Q: What does r2SCAN+D3(BJ) give for W2V2S5Te3 in Cm, monoclinic (+1.2% equibiaxial strain in (100))?
A: The lattice constant a is 25.63 Å, the lattice constant b is 3.355 Å, the lattice constant c is 5.801 Å, the density is 6.806 g/cm³, the mean distance to the nearest neighbour is 2.450 Å and the shortest distance from Te to its first shell of neighbours is 2.700 Å.